With r2SCAN, we obtain for BiZn2ScO6 (R3) a ΔHf of -1.9 eV/atom. With r2SCAN, we obtain for Ca8ZnSn2 (C2/m) a ΔHf of -0.4 eV/atom. With r2SCAN, we obtain for Sr3Ni2Si3 (Cmcm) a ΔHf of -0.4 eV/atom. With r2SCAN, we obtain for ScPt2Ge (Cmcm) a ΔHf of -1.0 eV/atom. With r2SCAN, we obtain for La3SbO7 (Cmcm) a ΔHf of -3.2 eV/atom. With r2SCAN+rVV10, we obtain for K4U3S10 (I4mm) a ΔHf of -1.5 eV/atom. With r2SCAN, we obtain for Na2CdUS4 (P2/m) a ΔHf of -1.5 eV/atom. Calculations on Li2TlSbBr6 (R-3) with r2SCAN+rVV10 yield a ΔHf of -1.1 eV/atom.